First-principles data

polar orthorhombic (Pca21) ZrO2 with Al on 12.5% of the cation sites and Ta on 12.5% of the cation sites, stress-free, one quasi-random Zr24Al4Ta4O64 cell, single domain, axis 1 the long one and 3 along the polarization as counted from fluorite by r2SCAN+rVV10 -> e33^clamped-ion 0.53 C m⁻², internal-strain part of the piezoelectric stress constant e33 -2.37 C m⁻², unrelaxed-ion elastic constant C33 446 GPa
gaseous InMe(Me-amd), name: (N,N'-dimethylacetamidinato)(methyl)indium by ωB97X-D3(BJ) -> q_Hirshfeld(In) 0.36 e, methyl ligand Hirshfeld charge q(Me) -0.18 e, Hirshfeld charge on the N,N'-dimethylacetamidinato ligand -0.18 e, Hirshfeld spin population ρ_spin(In) 0.72, integrated Hirshfeld spin density on the methyl group 0.17, Hirshfeld spin population on the N,N'-dimethylacetamidinato ligand 0.10
hydroxylated beta-Ga2O3 (010) surface with 5.8 terminal and 5.8 bridging OH groups per square nanometre, reaction OH* + aniline → NHPh* + H2O (surface group's replacement), lateral cell area of 1.37 nm² by r2SCAN+rVV10 (remark: not checked against measurements) -> E_ads before reaction (negative = bound) -1.35 eV, energy of the separated products relative to the separated reactants 0.22 eV, E_rxn at the most stable site found (separated products vs. separated reactants) 0.15 eV, ΔE_rxn from the separated reactants to the adsorbed products, prior to desorption -0.38 eV, desorption energy E_des (gaseous product) 0.60 eV
the gas-phase ion-pair formation e⁻ + iPrOH → OiPr⁺ (rearranged) + H⁻ + e⁻, parent molecule: isopropanol by r2SCAN-D4//ωB97X-D3(BJ) (remark: not checked against measurements) -> thermochemical reaction threshold ΔE(0 K) 9.23 eV
Tc + Tl system (two neutral atoms in free space), lowest-energy electronic solution found, vs. two non-interacting atoms by scalar-relativistic CCSD(T) (remark: not checked against measurements; lacks spin-orbit coupling, which matters here) -> interatomic potential at 1.8 Å 10.37 eV, interatomic potential at 2 Å 3.566 eV, interatomic potential at 2.2 Å 0.720 eV, interatomic potential at 2.4 Å -0.293 eV
cubic yttrium oxide, N on the O site, ground-state configuration in each charge state by DD-r2SCAN (remark: not checked against measurements) -> relaxation volume of the defect with charge 0 3.0 Å3
Al + Ar system (two neutral atoms in free space), lowest-energy state found, separate α and β spatial orbitals by scalar-relativistic Hartree-Fock (remark: unlike r2SCAN's) -> number of unpaired electrons (nα − nβ) at r = 0.4 Å 3
α-cristobalite SiO2(101) slab with single (Q3) silanols at a coverage of 4.9 nm⁻², surface O atom (bonded to Si, and to Sb of the adsorbate; 0.1 Å below the adsorbate-free surface's top heavy atom) beside reacted Sb(NMe2)3 (turned into C6H19N3Sb (with H from the slab, on O)), areal coverage of 0.61 per square nanometer by PBEsol ΔSCF on r2SCAN+rVV10 geometries (remark: its lab check passed, but had no case like this; other products may be lower; less sure, as electrons probably drifted into a level that the hole pulls down) -> BE(O 1s) relative to E_vac of the surface prior to adsorption (single-line experimental calibration) 535.74 eV, O 1s CLS relative to the substrate component -2.20 eV